DFT results

r2SCAN+rVV10 gives a surface O atom (bonded to H and Hf, and to Hf of the adsorbate; 0.8 Å above the adsorbate-free surface's top heavy atom) beside the adsorbed product of the step O-H* + (O)2Hf(NEtMe)2* → (O)3Hf(NEtMe)* + HNEtMe (earlier: Hf(NEtMe)4 binds at O-H and loses NEtMe as HNEtMe, then the grafted group loses NEtMe as HNEtMe to another O-H) on hydroxylated m-HfO2(001) slab with 7.6 bridge-bonded OH per nm² of surface (at a coverage of 0.95/nm²) (remark: the product may have lower forms) a d(O–H) of 0.96 angstrom, a d(O–Hf) of 2.21 angstrom and an O(surface)-Hf(adsorbate) bond distance of 2.09 angstrom.

r2SCAN+rVV10 gives a surface O atom (bonded to H and Zn, and to Ti of the adsorbate; 0.7 Å above the adsorbate-free surface's top heavy atom) beside the adsorbed product of the step O-H* + Ti(OiPr)4 → O-Ti(OiPr)3* + iPrOH on hydroxylated w-ZnO(0001) with a bridging OH coverage of 5.6 nm⁻² (at a coverage of 0.92/nm²) (remark: the slab has an unscreened polarization field; the product may have lower forms) a d(O–H) of 0.96 angstrom, a d(O–Zn) of 1.94 angstrom and an O(surface)-Ti(adsorbate) bond distance of 2.12 angstrom.

r2SCAN+rVV10 predicts that a surface O atom (bonded to H and Si, and to La of the adsorbate; donating an H bond to O; 0.1 Å above the adsorbate-free surface's top heavy atom) beside intact adsorbed La(iPrCp)3 on low-cristobalite SiO2 (101) facet terminated by single silanols at 4.9/nm² (at a coverage of 0.61/nm²) has a d(O–H) of 0.97 angstrom, a d(O–Si) of 1.65 angstrom, an O(surface)-La(adsorbate) bond distance of 2.66 angstrom and a H-to-acceptor separation in the H bond donated to oxygen of 2.24 angstrom.

r2SCAN+rVV10 gives a surface O atom (bonded to H and 2 Al, and to Ti of the adsorbate; donating an H bond to O; 0.2 Å above the adsorbate-free surface's top heavy atom) beside intact adsorbed Ti(OEt)4 on α-Al2O3 (0001) (hydroxylated, bridging OH: 15.3 nm⁻²) (at a coverage of 0.73/nm²) a d(O–H) of 0.98 angstrom, a smallest bonded O–Al distance of 1.89 angstrom, a maximum O–Al bond length of 2.18 angstrom, an O(surface)-Ti(adsorbate) bond distance of 2.25 angstrom and a H-to-acceptor separation in the H bond donated to oxygen of 1.92 angstrom.

r2SCAN+rVV10 gives an O atom (in ClHInO; bonded to H and In, and to Ga of the surface; donating an H bond to O) of the adsorbed product of the step O-InCl2* + H2O → O-InCl(OH)* + HCl (earlier: InCl3 monomer binds at O-H and loses Cl as HCl) on amorphous InGaZnO4 surface with OH at an areal density of 6.9 nm⁻² (at a coverage of 0.86/nm²) (remark: one small patch, and a learned potential made the glass; the surface is metastable, as it has a lower form; the product may have lower forms) a d(O–H) of 0.98 angstrom, a d(O–In) of 2.11 angstrom, a d(O–Ga_surf) of 2.04 angstrom, a H-to-acceptor separation in the H bond donated to oxygen of 1.84 angstrom and a z − z(top heavy atom of the adsorbate-free surface) of -0.4 angstrom.

r2SCAN+rVV10 gives an O atom (bonded to H and P; donating an H bond to O; one of 2 alike) of intact adsorbed BuPO3H2 on (2×2)-O/Ru(0001) (0.25 ML, hcp hollow) (at a coverage of 0.57/nm²) a d(O–H) of 0.99 angstrom, a d(O–P) of 1.56 angstrom, a H-to-acceptor separation in the H bond donated to oxygen of 1.66 angstrom and a z − z(top heavy atom of the adsorbate-free surface) of 2.3 angstrom.

r2SCAN+rVV10 gives a surface O atom (bonded to H and Ga, and to Ga of the adsorbate; 0.3 Å below the adsorbate-free surface's top heavy atom) beside the adsorbed product of the step O-H* + GaEt3 → O-GaEt2* + C2H6 on hydroxylated (010) surface of β-Ga2O3 with OH densities of 5.8 nm⁻² (terminal) and 5.8 nm⁻² (bridging) (at a coverage of 0.73/nm²) (remark: the product may have lower forms) a d(O–H) of 0.97 angstrom, a d(O–Ga) of 1.92 angstrom and an O(surface)-Ga(adsorbate) bond distance of 2.00 angstrom.

r2SCAN+rVV10 predicts that a surface O atom (bonded to H and Si, and to Zr of the adsorbate; donating an H bond to Cl; level with the adsorbate-free surface's top heavy atom) beside reacted ZrCl4 (split into Cl3Zr (on O) and Cl (with no bond to the surface)) on silicon (111) surface with one OH bonded to every outermost atom (at a coverage of 0.87/nm²) (remark: an idealized termination; other products may be lower) has a d(O–H) of 1.07 angstrom, a d(O–Si) of 1.72 angstrom, an O(surface)-Zr(adsorbate) bond distance of 2.18 angstrom and a H-to-acceptor separation in the H bond donated to chlorine of 1.74 angstrom.

r2SCAN+rVV10 gives an O atom (bonded to H and C) of intact adsorbed acetic acid on clean In0.5Ga0.5As(110) (at a coverage of 0.69/nm²) (remark: the alloy is an ordered stand-in) a d(O–H) of 1.00 angstrom, a d(O–C) of 1.31 angstrom and a z − z(top heavy atom of the adsorbate-free surface) of 2.3 angstrom.

r2SCAN+rVV10 predicts that a surface O atom (bonded to H and Sn, and to Zn of the adsorbate; 0.1 Å above the adsorbate-free surface's top heavy atom) beside the adsorbed product of the step O-H* + ZnEt2 → O-ZnEt* + C2H6 on hydroxylated rutile SnO2(110), with 4.7 terminal OH and 4.7 bridging OH per nm² (coverage 0.78 per nm²) (remark: the product may have lower forms) has a d(O–H) of 0.97 angstrom, a d(O–Sn) of 2.09 angstrom and an O(surface)-Zn(adsorbate) bond distance of 1.98 angstrom.

r2SCAN+rVV10 gives an O atom (in OH; bonded to H, and to Si of the surface; donating an H bond to N) of reacted HCOOH (split into OH (on Si) and CHO (on N and Si)) on clean β-Si3N4(0001) surface (at a coverage of 0.67/nm²) (remark: the surface is metastable, as it has a lower form; other products may be lower) a d(O–H) of 0.99 angstrom, a d(O–Si_surf) of 1.60 angstrom, a H-to-acceptor separation in the H bond donated to nitrogen of 1.81 angstrom and a z − z(top heavy atom of the adsorbate-free surface) of 1.1 angstrom.

r2SCAN+rVV10 predicts that a surface O atom (bonded to H and Ti, and to Zr of the adsorbate; donating an H bond to O; 0.1 Å below the adsorbate-free surface's top heavy atom) beside reacted Zr(NMe2)4 (turned into C8H26N4Zr (with H2 from the slab, on O)) on hydroxylated anatase TiO2(001), with 4.7 terminal OH per nm² (coverage 0.78 per nm²) (remark: the real surface's full reconstruction is left out; other products may be lower) has a d(O–H) of 0.99 angstrom, a d(O–Ti) of 1.90 angstrom, an O(surface)-Zr(adsorbate) bond distance of 2.37 angstrom and a H-to-acceptor separation in the H bond donated to oxygen of 1.94 angstrom.